Simulation summary

Mg2ScPd9 in R-3m / PBEsol / ΔHf: -0.38 eV atom⁻¹